First-principles data

At the PBE+D3(BJ) level, ZrPt2SeTe5 (space group P3m1, No. 156) shows a formation energy of -0.6 eV/atom. At the DFT (LDA) level, Mo (space group Im-3m) shows an elastic constant C44 of 112.0 GPa. Measurements on it find a C44 of 110 GPa (bcc, single crystal, 298 K). According to DFT (r2SCAN), Nb6BC3 (space group Amm2, No. 38) has a lattice constant a of 3.226 Å, a lattice constant b of 8.818 Å, a lattice constant c of 8.595 Å, a density of 8.208 g/cm³ and a mean distance to the nearest neighbour of 2.322 Å. At the DFT (LDA) level, Ba2ZrSnO6 (space group Fm-3m, No. 225) shows a formation energy of -3.2 eV/atom. At the DFT-PBE level, Tl2SnSe3 (space group P-1, No. 2) shows a hole mass (harmonic mean over directions) of 0.332 m_e. At the rSCAN level, fluorite MgF2 (under uniaxial strain of -3% in the [110] direction, other dimensions fixed) shows a lowest optical phonon at the zone centre (negative if imaginary) of 267.8 cm⁻¹. At the DFT-PBEsol level, Fe2PtNi (space group Cmmm, No. 65) shows a formation energy of -0.1 eV/atom. At the DFT-PBEsol level, wurtzite CdTe (space group P63mc) (+1% biaxial strain in the (0001) plane) shows an energy relative to the unstrained cell of 1.302 meV/atom and a mean in-plane stress, positive in tension of 0.715 GPa.